DFT results

compound; symmetry; system; experiment; functional; remark; result
BaLa₂ZnO₅; I4/mcm, no. 140; -; -; r2SCAN0; -; formation energy per atom -3.12 eV/atom
Sr2MnGe2OS6; P-421m; -; -; DFT-r2SCAN; -; compression modulus 46 GPa
KLiCdO₂; C2/m, no. 12; -; -; DFT-r2SCAN; -; magnetic moment per atom 0.00 Bohr magnetons per atom
UNi₄In; F4̄3m, no. 216; -; -; DFT-r2SCAN; the magnetic order is undecided; "magnetization 0.00 T; magnitude of the spin polarization at the Fermi level 0.00 %; E(lowest non-FM order) − E(FM) -1 meV per magnetic atom"
NaSbSe2; R-3m; (10-17) surface; -; r2SCAN+rVV10; -; E_surf 0.40 J/m2
zincblende BeSe (110) surface; F4̄3m, no. 216; -; -; r2SCAN+rVV10; -; VBM depth below vacuum 6.22 eV
CaMn₄Si₅O₁₅ (011̄) surface; P1̄, no. 2; -; -; r2SCAN+U; -; VBM depth below vacuum 5.85 eV
CuHg2BSe4; I-42m; -; -; r2SCAN+rVV10; -; {001} Wulff area fraction 0.0 %
Rh₃TlPbS₂; R3̄m, no. 166; -; -; r2SCAN+rVV10; -; "G 55 GPa; modulus of elasticity 142 GPa"
BaMg₆O(PO₄)₄; R3̄m, no. 166; -; -; TASK; -; calculated smallest vertical gap minus fundamental gap at the TASK level 0.09 eV
Sn₄OF₆; P2₁2₁2₁, no. 19; -; -; DFT-HSE06; -; magnetic moment per atom 0.00 Bohr magnetons per atom
LiInGeSe₄; I4̄, no. 82; nonmagnetic calculation; -; r2SCAN+rVV10; -; calculated minimum direct band gap 1.99 eV
Fe₅Si; P3̄m1, no. 164; -; -; r2SCAN, for its lowest face; -; "surface formation energy per unit area 2.27 J/m2; work function Φ 4.76 eV"
NiSi₃P₄ (102) surface; I4̄2m, no. 121; -; -; r2SCAN+rVV10; -; "CBM depth below vacuum (semi-local functional) 4.76 eV; IE (semilocal DFT) 5.18 eV"
Sc₂Mn₃Ir (100) surface; C2/m, no. 12; -; -; DFT-r2SCAN; -; vacuum work function 3.62 eV
IrGa₄Al; I4/mcm, no. 140; compare: elements; -; DFT (LDA); -; "V0 (LDA) 15.96 Å³ per atom; LDA formation energy -0.341 eV/atom"
CrGa₁₅Bi₈P₈; C2, no. 5; -; -; r2SCAN+rVV10; the magnetic order is undecided; "highest magnetic moment on any atom 3.16 μ_B; magnetization 0.04 T; magnitude of the spin polarization at the Fermi level 94 %; E(lowest non-FM order) − E(FM) 2 meV per magnetic atom"
PuCu₅Al₇; Imm2, no. 44; -; -; DFT-r2SCAN; -; "vF (rms) 4.54 10⁵ m/s; ωp,a 3.81 eV; unscreened plasma frequency along b 2.93 eV; ωp,c 2.75 eV"
NaGaSe2; Pna21; -; -; DFT-HSE06; -; calculated VBM–CBM gap 2.92 eV
Cu₂SnTe₃ (101) surface; Imm2, no. 44; -; -; DFT-r2SCAN; -; "hydrogen adsorption energy calculated with the r²SCAN functional 0.14 eV; CH₃ adsorption energy (r2SCAN) 0.61 eV; r2SCAN adsorption energy of H relative to that of CH₃ -0.48 eV"
Sn₃GeO₅; P2₁, no. 4; -; -; r2SCANh; -; "calculated minimum direct band gap 2.72 eV; calculated band gap with SOC 2.38 eV; theoretical density 5.72 g cm⁻³; formation energy with respect to competing phases 103 meV atom⁻¹"
HgGa₄Sb₄Te (112̄0) surface; R3m, no. 160; -; -; the study of adsorption in HSE06 (starting from r2SCAN's structures); -; CO adsorption energy (HSE06) -0.27 eV
ZB InP; -; -; density 4.791 g/cm³ (300 K), cohesive energy 3.36 eV per atom (atomisation enthalpy); DFT-r2SCAN; -; "theoretical density 4.70 g cm⁻³; crystal binding energy relative to isolated atoms 3.27 eV/atom"
ScSbS₃ (001) surface; P2₁/m, no. 11; -; -; RPBE; -; H adsorption energy (RPBE) 1.11 eV